r²SCAN predicts that VRhPt (C2/m) has a vanadium 3d occupation number per atom of 3.8, a centre of gravity of the occupied V 3d states with respect to the Fermi energy of -2.36 eV, a rhodium 4d occupation number per atom of 8.2, a centre of gravity of the occupied Rh 4d states with respect to the Fermi energy of -3.08 eV, a platinum 5d occupation number per atom of 8.9 and a centre of gravity of the occupied Pt 5d states with respect to the Fermi energy of -4.05 eV.